Computed values

| Compound | Space group | System | Method | Remark | Result |
|---|---|---|---|---|---|
| MgSnAs2 | Pna21 | - | DFT (r2SCAN) | - | harmonic mean of the directional hole effective masses 0.253 m_e |
| GeSi9Sn2 | P3m1 | - | DFT (PBEsol) | without LO-TO splitting | highest Γ-point phonon frequency 468 cm⁻¹ |
| GeSi2 | I4_1/amd | - | DFT-LDA | - | cell volume per atom 21 Å³ per atom |
| MnPt4VZr2 | Cmmm | - | PBEsol+DMFT | - | largest long-lived d-shell local moment in the paramagnetic state 3.617 Bohr magnetons; largest unscreened (instantaneous) d-shell local moment 3.750 Bohr magnetons |
| CuZr2 | C2/m | at 5 gigapascals | DFT (r2SCAN) | - | distance from zirconium to the furthest atom in its first coordination sphere 3.269 Å; ΔV/V0 -4.195 % |
| Al2Ru3TaTi4 | P4mm | - | DFT (PBEsol) | - | second-order elastic constant C33 166.9 GPa; second-order elastic constant C44 76.24 GPa; Poisson's ratio (Voigt–Reuss–Hill average) 0.326; polycrystalline longitudinal elastic wave velocity vl 5.650 km s⁻¹; shear sound speed (polycrystalline) 2.872 km s⁻¹; elastic Debye temperature θD 388.2 K |
| Al5Ga | P-3m1 | - | HSE12 | - | near-Fermi-level density of states (DOS, window half-width ≈ 0.2 eV) 0.313 states/eV per atom |
| As3In4N | Amm2 | ε_biax = -2.25% in the (001) plane, all other strains zero | MS2 | - | near-Fermi-level density of states (DOS, window half-width ≈ 0.2 eV) 0.139 states/eV per atom |
| Ge3SiSn | Imm2 | - | PET-OMAD-S (machine-learned potential) | - | lowest Γ-point phonon frequency excluding acoustic modes (imaginary reported as negative) 42.79 cm⁻¹ |
| HgTe | F-43m | -1.5% strain along [110], no Poisson relaxation | DFT (PBEsol) | - | energy difference ΔE with respect to the unstrained lattice 1.550 meV atom⁻¹; σ_uniaxial (tensile > 0) -0.972 GPa |
| Mo2PtW | P4_2/mmc | - | MACE-MPA-0 (machine-learned potential) | - | incompressibility 333 GPa |
| HgMg3S4 | R3m | - | PET-MAD-S 1.6+D3(BJ) (machine-learned potential) | - | incompressibility 59 GPa |